* ScPS4 [P-1, no. 2], 2D form, 1 layer: rVV10 ionization potential 6.60 eV